Calculated properties

When a free-standing rutile (P42/mnm) TiO2(110) slab with 4 cation layers (2×1 lateral supercell (A = 38 Å²), top and bottom surfaces each carrying 1 NH3) is calculated with r²SCAN+rVV10 (remark: not checked against measurements), the Δd_1,2/d_bulk (cation layers counted from the surface, average of both surfaces) is 0.3 % and the Δd_2,3/d_bulk (cation layers counted from the surface, average of both surfaces) is 2.9 %. When a freestanding (101)-oriented HfO2 thin film 5 cation layers thick, cut from the ferroelectric orthorhombic Pca2_1 phase (bulk polarization along c, pristine surfaces) is calculated with r²SCAN+rVV10 (remark: this method missed its lab check; it may have no barrier to the lower form; only metastable), the Δd_1,2/d_bulk (cation layers counted from the positive-polarization face) is 8.1 %, the Δd_2,3/d_bulk (cation layers counted from the positive-polarization face) is -8.1 %, the Δd_3,4/d_bulk (cation layers counted from the positive-polarization face) is 3.2 % and the Δd_4,5/d_bulk (cation layers counted from the positive-polarization face) is -8.7 %. When a free-standing (010) film of 6 cation layers cut from monoclinic (P21/c) Hf0.5Zr0.5O2 (Hf and Zr in alternate planes, with 1 × (3 O replaced by 2 N) on each face per 27 Å² cell) is calculated with r²SCAN+rVV10 (remark: not checked against measurements), the cation interlayer relaxation Δd_1,2 vs. bulk (counted from the higher-E_vac surface) is -5.6 %, the cation interlayer relaxation Δd_2,3 vs. bulk (counted from the higher-E_vac surface) is 0.3 %, the cation interlayer relaxation Δd_3,4 vs. bulk (counted from the higher-E_vac surface) is -0.1 %, the cation interlayer relaxation Δd_4,5 vs. bulk (counted from the higher-E_vac surface) is 0.5 % and the cation interlayer relaxation Δd_5,6 vs. bulk (counted from the higher-E_vac surface) is -17.5 %. When a free-standing (010) film of 6 cation layers cut from monoclinic (P21/c) ZrO2 (with 1 H2O taken up on each face per 27 Å² cell) is calculated with r²SCAN+rVV10 (remark: not checked against measurements; sensitive to the arrangement of H), the cation interlayer relaxation Δd_1,2 vs. bulk (counted from the higher-E_vac surface) is -0.2 %, the cation interlayer relaxation Δd_2,3 vs. bulk (counted from the higher-E_vac surface) is 0.3 %, the cation interlayer relaxation Δd_3,4 vs. bulk (counted from the higher-E_vac surface) is -0.2 %, the cation interlayer relaxation Δd_4,5 vs. bulk (counted from the higher-E_vac surface) is 0.3 % and the cation interlayer relaxation Δd_5,6 vs. bulk (counted from the higher-E_vac surface) is 0.0 %.